With r2SCAN+rVV10, we obtain for a bilayer of PtSSe (Se-Pt-S from the bottom) on GaS with its upper layer shifted 1/6 of the cell's long diagonal from AbbA AbC stacking (planes lettered upward from the bottom, anions in caps, common lattice by strain, AbbA BcA registry at 1/3) (remark: not checked against measurements) a total-energy difference E_tot − E_tot(AbbA BcA) of 40.64 meV per unit cell, an interlayer spacing d (between the facing atomic planes) of 3.588 angstrom and a ΔV (top vacuum − bottom vacuum) of -802.7 mV.